| formula | symmetry | method | volume per atom [Å³ per atom] |
|---|---|---|---|
| NbW₃ intermetallic | #131 | DFT-PBEsol | 16.3 |